DFT results

| Compound | System | Theory | Si–N distance to the leaving group [angstrom] | Silicon–fluorine distance in the new bond [angstrom] | Angle between the newly formed bond and the leaving-group bond [degrees] |
|---|---|---|---|---|---|
| first intermediate in the aqueous cleavage of the Si-N bond of Si(NH2)(OH)2-NH2 (a cluster model of silicon nitride) by HF with HCl | 3 further explicit waters, etchant at 1 mol/L, its parts already together, associative path; at this point: adduct | B3LYP-D4/C-PCM | 1.966 | 1.706 | 177 |